When Sr2CuInO3Te (P4/nmm) is calculated with HSE06 (remark: without LO-TO splitting), the ω_max(Γ) is 626 1/cm.
We ran PBEsol on PbCdO3 (R-3) (at the lattice parameters of CdSnO3) (remark: without LO-TO splitting) and found that its ω_max(Γ) is 592 1/cm.
When GeTa3C3Sn (Amm2) is calculated with PBEsol (remark: without LO-TO splitting), the ω_max(Γ) is 641 1/cm.
When CuV2ZrN (P4/mmm) (at the lattice parameters of ZrTi2CuN) is calculated with PBEsol (remark: without LO-TO splitting), the ω_max(Γ) is 641 1/cm.
When TaTiVN3 (P3) is calculated with PET-OMat-S (machine-learned potential) (remark: without LO-TO splitting), the ω_max(Γ) is 672 1/cm.
When marcasite-type FeSe2 (Pnnm) is calculated with r2SCAN (remark: without LO-TO splitting), the ω_max(Γ) is 318 1/cm.
When Al3Ga2As5 (R3m) is calculated with GFN1-xTB (tight binding) (remark: without LO-TO splitting), the ω_max(Γ) is 358 1/cm.
We ran r2SCAN on La6As2Se3S (C2) (at the lattice parameters of La6P2Se3S) (remark: without LO-TO splitting) and found that its ω_max(Γ) is 234 1/cm.
When Cd2ZnC3N6 (C2/m) (biaxially strained by +2% in the (010) plane) is calculated with r2SCAN (remark: without LO-TO splitting), the ω_max(Γ) is 2027 1/cm.
We ran HSE06 on HgBeGeSe4 (I-4) (remark: without LO-TO splitting) and found that its ω_max(Γ) is 491 1/cm.
We ran PBEsol on Zn8S7Se (P3m1) (remark: without LO-TO splitting) and found that its ω_max(Γ) is 337 1/cm.
We ran PBEsol on Sr6AsN (C2/m) (remark: without LO-TO splitting) and found that its ω_max(Γ) is 267 1/cm.
We ran MACE-MPA-0 (machine-learned potential) on AgCuGa2O4 (P-6m2) (remark: without LO-TO splitting) and found that its ω_max(Γ) is 660 1/cm.
We ran PBEsol on InHCl (I4/mmm) (at 6 GPa) (remark: doubtful: two programs disagree under PBEsol; without LO-TO splitting) and found that its ω_max(Γ) is 3999 1/cm.
We ran PET-MAD-S 1.6 (machine-learned potential) on ZnHg3S2Te2 (Pmm2) (remark: without LO-TO splitting) and found that its ω_max(Γ) is 249 1/cm.
When Al9IrMo2 (P312) is calculated with PBEsol (remark: without LO-TO splitting), the ω_max(Γ) is 384 1/cm.